Simulation summary

Within HSE06 on r²SCAN geometries, a Zn atom (bonded to 5 O; 2.54 Å from the defect) at an O vacancy (charge +2; the missing O was bonded to 2 In and 2 Zn; nearest metals In at 2.4 Å, Zn at 2.4 Å, Zn at 2.5 Å, In at 2.7 Å and Ga at 3.4 Å) in amorphous InGaZnO4 with a low mass density of 5.24 g cm⁻³ (remark: such values missed their lab check; a learned potential made the glass) is found to have a quadrupole coupling C_Q of ⁶⁷Zn of 20.5 MHz.